Computed values

| compound | space group | theory | near-Fermi-level density of states (DOS, window half-width ≈ 0.4 eV) [states/eV per atom] |
|---|---|---|---|
| PdNiSi₂ | Pmmn, #59 | PBEsol | 0.279 |